Computed values

Task: estimate the rev-vdW-DF2 result for *SiF₂I → *SiFI + *F on TaSi₂(101̄2) (Si-terminated).
Answer: Si-F bond length in the transition state (breaking bond) 2.28 Å, abs(ν_imag) at the TS, rigid slab 118 cm^-1, net adsorbate charge at the transition state from Bader analysis -0.89 e and ΔE_ZPE‡ for the forward reaction -0.03 eV

Task: estimate the rev-vdW-DF2 result for the reaction SiFCH3* → SiCH3* + F* on Si-terminated IrSi(011) (axes b < a < c).
Answer: Si-F bond length in the transition state (breaking bond) 2.18 Å, abs(ν_imag) at the TS, rigid slab 99 cm^-1, net adsorbate charge at the transition state from Bader analysis 0.50 e and ΔE_ZPE‡ for the forward reaction -0.03 eV

Q: What does rev-vdW-DF2 give for the reaction SiClF2* → SiClF* + F* on Si-terminated tetragonal WSi2(112) (remark: the surface itself rearranges)?
A: The Si-F bond length in the transition state (breaking bond) is 2.18 Å, the abs(ν_imag) at the TS, rigid slab is 55 cm^-1, the net adsorbate charge at the transition state from Bader analysis is -0.76 e and the ΔE_ZPE‡ for the forward reaction is -0.03 eV.

Task: estimate the rev-vdW-DF2 result for *SiF₂N(CH₃)₂ → *SiFN(CH₃)₂ + *F on Mo₃Si(110) (Si-terminated).
Answer: Si-F bond length in the transition state (breaking bond) 2.45 Å, abs(ν_imag) at the TS, rigid slab 92 cm^-1, net adsorbate charge at the transition state from Bader analysis -0.97 e and ΔE_ZPE‡ for the forward reaction -0.04 eV

Task: estimate the rev-vdW-DF2 result for the elementary step SiF(CH₃)₃* + * → Si(CH₃)₃* + F* on Mo(110).
Answer: Si-F bond length in the transition state (breaking bond) 1.76 Å, abs(ν_imag) at the TS, rigid slab 126 cm^-1, net adsorbate charge at the transition state from Bader analysis -0.38 e and ΔE_ZPE‡ for the forward reaction -0.06 eV